Calculations on Mo interface diffusion at the Rh(111) ∥ α-quartz SiO2(0001) CSL interface (O-terminated) (commensurate 13:4 interface supercell, rotated 13.9°, SiO2 strained -1.5%/-1.5%) with DFT (PBEsol) (remark: the same calculation in r2SCAN missed its lab check; an idealized interface; metastable, as the host can rebuild around the defect; not relaxed in its magnetic state) yield a migration barrier of the Mo interstitial or interstitialcy (along [-101]) of 1.86 eV and a migration barrier of the Mo interstitial or interstitialcy (along [1-21]) of 1.86 eV. Calculations on Mo diffusion along the (11-23)[1-100] symmetric tilt grain boundary in hcp Ru with DFT (PBEsol) (remark: the same calculation in r2SCAN missed its lab check; may depend on the cell's width) yield a migration barrier of the Mo interstitial or interstitialcy (along [11-2-2]) of 1.51 eV.